First-principles data

According to DFT (r2SCAN), Rb₃Na₂ZnF₉ (space group P-3m1) has a magnetization M of 0.13 μ_B/atom.